First-principles data

compound; space group; system; theory; volume per atom [Å³ per atom]
TiVSn2S8; P2/m; -1% biaxial strain in the (001) plane; rev-vdW-DF2; 20